CH$_{2}$CH$_{2}$I_ad on the rhodium (111) facet already bearing Cp ligands at a surface density of 1.9 nm⁻², 1.57 nm² cell by RPBE//rev-vdW-DF2 (remark: the same calculation in rev-vdW-DF2 missed its lab check on clean surfaces; an adsorbed state may be short-lived) → formation energy (against CH4(g), HI(g) and H2(g)) 2.28 eV
calcium and niobium co-doped ZrO$_{2}$, antipolar orthorhombic phase (Pbca), at 6.25% and 12.5% of cation sites, respectively, stress-free, one quasi-random Zr26Nb4Ca2O64 cell by r²SCAN+rVV10 → volume per cation site 33.58 Å³
ZrCl$_{4}$ on clean monoclinic WO$_{3}$(001), coverage 0.92 per nm², intact by HSE06-D3//r²SCAN+rVV10 (remark: not checked against measurements) → adsorption energy (negative if bound) -1.32 eV
threefold-coordinated Si atom with one dangling bond and three O neighbours, near the interface between SiO$_{2}$ and Si$_{0.5}$Ge$_{0.5}$(001) strained to the Si lattice, 3.6 Å into the amorphous SiO2 from interface 2, total charge 0, reaction: Si-H + HCl → Si-Cl + H2 by hybrid DFT (HSE06) (remark: one path at one site in one model; not checked against measurements) → energy of the initial state relative to the neutral passivated site alone and HCl in the gas 0.11 eV, energy of the transition state relative to the neutral passivated site alone and HCl in the gas 1.78 eV, reaction energy from separated reactants to separated products -0.67 eV
oxygen vacancy in amorphous indium–magnesium–zinc oxide (In:Mg:Zn atomic ratio 3:1:2), Fermi level at the conduction band minimum, against ½O2 by DFT (r2SCAN) (remark: a learned potential made the glass; not checked against measurements; some of its traps are shallow in r2SCAN, and may ionise in a larger cell) → standard deviation over sites of the formation energy (charge 0) 0.46 eV
amorphous indium gallium oxide with an atomic In:Ga ratio of 2:1, In atom (with a share of the trapped electrons; neighbours O at 2.15, 2.22, 2.23 and 2.55 Å; nearest metal In at 3.05 Å; 1.82 Å from the defect) at an O vacancy with one H 4.3 Å away (charge -1; as H on metal; the missing O was bonded to 2 In and 1 Ga; the metals nearest to the vacant site are In at 1.8 Å, In at 2.0 Å, In at 2.2 Å, In at 2.3 Å and In at 3.8 Å) by HSE06 on r²SCAN geometries (remark: such values missed their lab check, which had only other elements; a learned potential made the glass; it may ionize in a larger cell; metals trap two of the electrons, and in HSE06 such forms are almost never as stable as charge +1) → quadrupole coupling C_Q of ¹¹⁵In 335 MHz, field-gradient asymmetry η 0.66
TaC (Fm-3m), free-standing 1.93 nm thick (111) film, 15 atomic layers, both faces Ta-terminated by RPBE on rescaled r²SCAN geometries → density of states at the Fermi level 0.410 states/(eV atom)
a-InGaZnO (In:Ga:Zn = 5:1:6), In atom (bonded to 5 O; to 6 O without the defect; 2.40 Å from the defect) at an O vacancy (charge +2; the missing O was bonded to 3 In; nearest metals In at 2.1 Å, In at 2.3 Å, In at 2.4 Å, In at 3.0 Å and In at 3.2 Å) by DFT (r2SCAN) (remark: such values missed their lab check, which had only other elements; a learned potential made the glass) → quadrupole coupling C_Q of ¹¹⁵In 200 MHz, field-gradient asymmetry η 0.27
interstitial Cl in amorphous In-Ga-Zn oxide (In:Ga:Zn = 3:1:1) by HISS (remark: a learned potential made the glass; not checked against measurements; a lower hop is often missed; one hop doesn't show how mobile it is) → standard deviation over sites of the lowest single-hop barrier (charge -1, Cl moves to another place) 0.64 eV
nitrogen-containing SiO$_{2}$ on the ±(0001) surfaces of 4H-SiC, C atom (bonded to 4 Si at 1.88 to 1.98 Å; 2.3 Å from the defect's centre; 1.2 Å into the 4H-SiC from the interface at the Si face (0001) of 4H-SiC) at interstitial H (charge -1; 2.5 Å into the 4H-SiC from the interface at the Si face (0001) of 4H-SiC) in a stack by r²SCAN ΔSCF on HSE06 geometries (remark: atoms' shifts narrowly missed their lab check; one small model of the interface) → core-level C 1s binding-energy shift (relative to the same atom without the defect) -0.65 eV
the gas-phase dissociative electron attachment e⁻ + Pt(CO)3(SMe2) → Pt(CO)3⁻ + Me2S by r²SCAN-D4//ωB97X-D3(BJ) (remark: not checked against measurements) → thermochemical threshold energy at 0 K -1.03 eV
gallium arsenide, gallium-on-arsenic antisite adjacent to interstitial lithium, in its lowest form at each charge by hybrid DFT (HSE06) (remark: the spin is unsure; it may have changed its form) → transition level above the valence band top at -2% biaxial strain in the (001) plane in the most favourable orientation (+1/0) 0.106 eV